First-principles data

At the DFT (PBEsol) level, RhAlF6 (R-3) (remark: without LO-TO splitting) shows a top zone-centre optical mode of 645 1/cm. At the HSEsol+SOC level, orthorhombic Ca2PtAu (Amm2) shows a DOS near EF (about ±0.2 eV) of 0.330 states/eV per atom and an average band velocity magnitude at EF of 6.530 10⁵ m/s. At the MS-B86bl level, cubic HfTiAl4 (F-43m) shows a cell volume per atom of 16.7 Å^3/atom. At the r2SCAN+D3(BJ) level, tetragonal Ba2AgCu (P4/mmm) shows a calculated electronic band gap of 0.00 eV.